Computed values

compound	symmetry	case	theory	remark	result
the aqueous cleavage of the Hf-N bond of Hf(OH)3-NH2 (a cluster model of the oxidised surface of a nitride of Hf) by HF with H3O⁺	-	3 further explicit waters, etchant at 1 mol/L, its parts already together, a path on which the metal first binds the new group	PBE0-D3(BJ)/SMD//B3LYP-D4	this method missed its lab check; the metal has fewer neighbors than in many solids, so may react far more easily than its film; the metal may hold too few waters; ωB97M-V's barriers on metals are below measured ones	ΔG‡ at 25 °C (maximum rise in G from the reactants or any prior minimum) 50.0 kJ/mol; log10 of the pseudo-first-order Eyring rate constant per bond in s⁻¹ at 25 °C and 1 mol/L preassociated etchant 4.0
β-Si3N4(0001) with 6.0 OH and 6.0 NH per nm²	-	reaction N-H* + RuCp2 → N-Ru(C5H5)* + CpH (RuCp2 = bis(cyclopentadienyl)ruthenium), 1.50 nm² cell, gas at 10 Pa	transition-state theory on HSE06-D3(BJ)//r²SCAN+rVV10	r2SCAN+rVV10 missed its lab check on sticking probabilities; a higher saddle may lie on the way; a lower path may exist; a structure isn't fully relaxed; the slab has a lower form; with estimated vibrations	decadic logarithm of the rate coefficient in s⁻¹ for reaction out of the adsorbed state at 250 °C -14.4
amorphous ZrO2	-	one He atom, at one cell's bottleneck, in a ring of 3 Zr and 3 O atoms, centred 1.29 Å from the nearest atom of the undisturbed glass, closest contact He to O 1.98 Å	r²SCAN on r²SCAN+rVV10 geometries	not checked against measurements; a learned potential made the glass; bonds of the glass change	energy barrier for permeation from the gas phase to the highest saddle point on the most favourable path through the glass 2.32 eV; activation energy for diffusion, from the most stable site to the top of the easiest path through the glass 2.09 eV
amorphous SiO2 with 4.1 OH per 100 Å² of surface	-	(cyclopentadienyl)trimethoxohafnium adsorbed on a full inhibitor layer of (dimethylamino)trimethylsilane (bound by SiMe3(NMe2) + H* → SiC3H9* + C2H7N; 2.8 per nm²), less one molecule per cell,, 1.45 nm² cell, gas at 10 Pa	transition-state theory on optB88-vdW//r²SCAN+rVV10	not checked against measurements; one patch of a glass that a learned potential made; the slab has a lower form; with estimated vibrations	log10 of the equilibrium fractional coverage by the intact molecule at 250 °C, ignoring reactions -5.9
polar orthorhombic (Pca21) Hf0.5Zr0.5O2 with Ni on 6.25% of the cation sites and compensating vacancies on 3.12% of the O sites	-	stress-free, one quasi-random Hf15Zr15Ni2O62 cell, single domain, axis 1 the long one and 3 along the polarization as counted from fluorite	r2SCAN	not checked against measurements	piezoelectric coefficient d33 -0.6 pm/V; piezoelectric coefficient d31 -2.1 pm/V; piezoelectric coefficient d32 -2.2 pm/V; piezoelectric coefficient d15 -1.4 pm/V; piezoelectric coefficient d24 8.8 pm/V; effective d33,f of a film clamped by its substrate, along c -1.95 pm/V
substitutional F at one Se site next to a vacant Se site in the same Se plane of freestanding single-layer 2H-WSe2	-	-	dielectric-dependent range-separated hybrid r²SCAN	-	stable charge state at midgap Fermi level 0.00 e; maximum stable defect charge q_max 1 e; lower limit of the stable charge-state range -1 e
zirconium at the coincidence-lattice interface of copper (111) with the nitrogen-terminated (0001) face of WC-type TaN	-	substituting for Cu 0.5 Å from the interface plane, one solute atom per 0.66 nm², matched at 4:3 surface cells, rotated by 30°, TaN strained by -0.6% and -0.6%	r2SCAN	not checked against measurements; an idealized interface, with no sites tried inside the TaN; the two sides sheared, so it depends on the coverage	energy change on moving the solute from a substitutional site in bulk Cu to the segregation site -3.09 eV
clean Ru(0001) surface	-	reaction SiMe3(NHSiMe3) → SiMe3* + NHSiMe3* (SiMe3(NHSiMe3) = hexamethyldisilazane), 1.01 nm² cell	rev-vdW-DF2//r²SCAN+rVV10	r2SCAN+rVV10 missed its lab check on barriers; from a constrained structure, not a true saddle	activation energy from the adsorbed state 0.37 eV; transition-state energy relative to the separated reactants -0.39 eV
an isolated pair of neutral Sr and La atoms	-	lowest electronic state found, relative to the separate atoms	scalar-relativistic PBE0	not checked against measurements	V(r = 2.4 Å) 1.376 eV; V(r = 2.6 Å) 0.461 eV; V(r = 2.8 Å) -0.069 eV; V(r = 3 Å) -0.347 eV
Al7BN8	Cm	Zn on Al's site, an ordered alloy, on the 4b site with 4 N neighbours at a mean 1.90 Å, in the growth that favours it most, with chemical potentials relative to the elements of 0 eV for Zn and -2.23 eV for Al	r²SCAN with HSE06 band edges	the host itself is unstable; the chemical potentials are unsure; not checked against measurements	formation energy in the +3 charge state with the Fermi level at the valence band maximum -0.18 eV; formation energy in the +2 charge state with the Fermi level at the valence band maximum -0.06 eV; formation energy in the +1 charge state with the Fermi level at the valence band maximum 1.23 eV; formation energy in the -1 charge state with the Fermi level at the valence band maximum 3.50 eV; formation energy in the -2 charge state with the Fermi level at the valence band maximum 9.01 eV; defect formation energy with EF halfway between the VBM and CBM 0.96 eV
an N vacancy near the interface of Si3N4 on the polar faces of Al0.25Ga0.75N	-	3.7 Å into the amorphous Si3N4 from interface 2, the N face, (000-1), of Al0.25Ga0.75N against Si3N4, at a site bonded to 3 Si	HISS	one site in one model; a metastable level in HSE06; includes a wider rearrangement of the stack; the carrier is trapped on other atoms nearby; not converged with the cell's size; the same calculation in HSE06 missed its lab check	+1/0 trap level above the Al0.25Ga0.75N valence band edge 1.43 eV
short-circuited W(110)/Hf0.5Zr0.5O2(001)/W(110) capacitor with a polar Pca2_1 film	-	10 cation planes thick, ordered alloy, bcc W strained to fit the film, abrupt single-domain model, polarization counted from cubic fluorite	TASK on r²SCAN+rVV10 geometries	not checked against measurements	electric field across the film thickness (negative when opposing the polarisation) 1.8 MV/cm
HfF4(100)	-	ligand transfer F* + SiCl(CH3)3 → Cl* + SiF(CH3)3, which hands Cl to a top Hf atom (originally bonded to 6 F), 1.52 nm² cell	r²SCAN+rVV10	this method missed its lab check on barriers	activation barrier relative to the adsorbed state 1.00 eV; transition-state energy relative to the separated reactants -0.13 eV; reverse barrier from the adsorbed products 1.00 eV; effective barrier including desorption, defined as the largest rise from any state to a later state 1.00 eV
the first transition state in the aqueous cleavage of the Si-Si bond of SiHF2-SiH3 (a cluster model of silicon) by F⁻	-	3 further explicit waters, etchant at 1 mol/L, associative path; at this point: Si-F forms	ωB97M-V/SMD//B3LYP-D4	-	Wiberg bond index of the Si–Si bond to the leaving group 0.95; partial charge on the central Si from IAO population analysis 1.33 e; IAO partial charge of the leaving silicon atom 0.36 e
clean (100) surface of silicon with buckled dimers in a p(2×2) arrangement	-	one impact of a neutral 25 eV Ar atom, incident along the normal, on a line that passes 1.31 Å from Si 0.7 Å below the top and 0.90 Å from Si 1.4 Å below the top, slab at 0 K, at the moment of the greatest force on the projectile	r²SCAN molecular dynamics	one trajectory, not a mean	force experienced by the projectile 19.8 eV/Å; internuclear distance between the projectile and the closest Si atom 1.71 angstrom; projectile depth d below the host's uppermost atom (d < 0 above it) -0.11 angstrom; kinetic energy (KE) of the impinging particle 12.21 eV
tetragonal PbTiO3	P4mm	interstitial W	HSE06	a lower state may be missing; an unsure finite-size correction; the guest may have taken a host atom's site; this method missed its lab check on levels	luminescence band width at 300 K for capture of a hole by the defect with charge +5 0.65 eV
Co_Al at the (101)[010] symmetric tilt grain boundary in θ-CuAl2	-	one solute atom per 0.92 nm²	r2SCAN	not checked against measurements; a lower structure of the clean boundary exists	ΔW_sep per solute atom (Rice-Wang), solute at the most stable site of either fracture surface, negative for embrittlement 0.65 eV; work of separation with solute minus that without, per area (solute at the most stable site of either fracture surface) 0.11 J m-2; free-surface segregation energy ΔE_seg^FS in CuAl2, relative to the solute on a substitutional bulk site, for the most stable site on either fracture surface (negative = segregation favored) -0.10 eV
gas-phase dissociative ionization e⁻ + SH(NEtMe) → SH⁺ + NEtMe + 2 e⁻	-	-	CCSD(T)//ωB97X-D3(BJ)	not checked against measurements	thermodynamic threshold energy at 0 K 12.85 eV
low-density amorphous InGaZnO4 (5.53 g/cm³)	-	In atom (bonded to 6 O at 2.10 to 2.34 Å), defect-free, quenched sample 2	LAK on r²SCAN geometries	such values missed their lab check, which had only other elements; a learned potential made the glass	¹¹⁵In quadrupolar coupling constant C_Q -185 MHz
ReCl3⁻ formation by electron attachment to gas-phase ReOCl3 with loss of a neutral oxygen atom	-	-	B2GP-PLYP-D3(BJ)//ωB97X-D3(BJ)	not checked against measurements; a ground state's spin is unsure	thermodynamic threshold energy at 0 K 4.22 eV
gaseous GaMeCl⁺	-	singlet, cation of: chloro(methyl)gallium	ωB97X-D3(BJ)	-	zero-point energy 1.028 eV; ω_min (harmonic) 126 cm⁻¹; highest harmonic vibrational frequency 3184 cm⁻¹
amorphous Ga-Zn oxide (Ga:Zn = 1:1)	-	Ga atom (bonded to 4 O; 3.56 Å from the defect) at interstitial H (charge -1; as H on metal; nearest metals Zn at 1.7 Å, Zn at 1.9 Å, Ga at 2.4 Å, Ga at 3.2 Å and Zn at 3.3 Å)	r2SCAN	such values missed their lab check; a learned potential made the glass; usually not the lowest form at this charge	C_Q(⁷¹Ga) 27.0 MHz; η (EFG) 0.37
O dopant on the N sublattice at the (21-30)-plane 180° domain wall in wurtzite GaN	-	an IDB* with a kink every 2½ cells, whose step moves those kinks, charge +1, one defect per 87 Å² of wall	PBEsol on r²SCAN+rVV10 geometries	not checked against measurements; uncorrected for its images' field, which can attract the wall	defect–wall interaction energy, with attraction counted as positive 0.190 eV; abs(E_domain 1 − E_domain 2) of the defect 0.000 eV
the transition state in the aqueous cleavage of the Sn-O bond of Sn(OH)3-OSn(OH)3 (a cluster model of SnO2) by water	-	1 further explicit water, in pure water, hydrolysis; at this point: Sn-O breaks	ωB97M-V/SMD//B3LYP-D4	-	bond order (Wiberg) of the Sn–O linkage to the departing fragment 0.05; partial charge on the central Sn from IAO population analysis 2.02 e; IAO partial charge of the leaving oxygen atom -0.90 e
anatase TiO2:Y,Ta (1 Y and 1 Ta at Ti sites, 8-formula-unit cell)	-	lowest arrangement found, stress-free, space group P1, the ideal anatase cell's axes a ≤ b	r²SCAN+rVV10	not checked against measurements	lattice parameter a 3.785 angstrom; unit-cell edge length b 3.846 angstrom; c-axis lattice constant 10.096 angstrom; formula-unit volume 36.74 Å³; maximum deviation of the cell angles from 90° 0.4 °
aqueous [Fe(CN)6]³⁻	-	octahedral, doublet, ligand bound by 6 C; ligand, in any protonation state: cyanide	B3LYP-D4/C-PCM with 12 explicit outer waters	-	mean coordination bond length ⟨Fe–C_lig⟩ 1.953 angstrom; count of donated hydrogen bonds to outer-sphere water 0.00; H-bond count with outer waters (solute as acceptor) 10
the gas-phase reaction WEt5 → WEt4 + Et	-	-	r²SCAN-D4//PBE0-D3(BJ)	-	bond dissociation energy at 298 K (as an enthalpy) 137.2 kJ/mol
clean W(110) surface	-	reaction MoCl5 → MoCl4* + Cl* at a full inhibitor layer of isopropanol (bound by iPrOH → C3H7O* + ½ H2; 4.0 per nm²), less one molecule per cell,, 1.48 nm² cell	r²SCAN+rVV10	not checked against measurements; other bonds change too; the inhibitors move aside, over an unknown barrier	energy change of reaction from isolated reactants to adsorbed products -5.98 eV
InF3(01-12)	-	reaction InI3* → In vacancy + InI3(g) at a top In atom (originally bonded to 6 F), 1.17 nm² cell	ωB97M-V//r²SCAN+rVV10	not checked against measurements; a state may be metastable	energy change on desorption of the etch product 2.52 eV
gas-phase reaction IrCl(CO)2 → Ir(CO)2 + Cl	-	-	a collision-limit estimate on CCSD(T)//PBE0-D3(BJ)	not checked against measurements; spin-orbit coupling is treated only roughly	log10(k∞,max/s⁻¹) at 200 °C -25.5; log10(k∞,max/s⁻¹) at 300 °C -18.3; log10(k∞,max/s⁻¹) at 400 °C -13.2
CoAl/Al0.67Sc0.33N/CoAl stack in short circuit ((0001)-oriented wurtzite film, Co-terminated (001) electrodes)	-	8 cation planes thick, ordered alloy with zigzag chains of the rarer cation, CsCl-type CoAl strained to fit the film, abrupt single-domain model	LDA on r²SCAN+rVV10 geometries	the same calculation in r2SCAN+rVV10 missed its lab check; sensitive to spin; a band edge may be pinned at the Fermi level; includes any change in the interface's bonding	change in electron Schottky barrier height on polarization reversal (P away from minus toward the electrode) 1.03 eV
Ga2O3 in the amorphous phase	-	Ga atom (bonded to 5 O at 1.87 to 1.98 Å) (the higher in coupling of 2 such), defect-free, quenched sample 4	r2SCAN	such values missed their lab check; a learned potential made the glass; the sign means little, as η is near 1	C_Q(⁷¹Ga) 15.3 MHz; η (EFG) 0.96